Compound & Case & Theory & Remark & Result \\
\hline
amorphous Al2O3 with 7.2 OH/nm² & reaction C4H4N* + H2 → pyrrole + H* at a full inhibitor layer of pyrrole (bound by pyrrole + OH* → C4H4N* + H2O; 2.7 per nm²), lateral cell area: 1.11 nm² & r2SCAN+rVV10 & one patch of a glass that a learned potential made; the slab has a lower form & d_H-Al (new bond, product state) 1.71 Å \\
α-AlF3 (01-12) surface with one additional AlF3 unit on it & ligand transfer F* + AlH(CH3)2 → H* + AlF(CH3)2, which hands H to the added Al atom (originally bonded to 5 F), lateral cell area of 1.92 nm² & r2SCAN+rVV10 & - & r(H–Al) for the newly formed bond, product 1.55 Å \\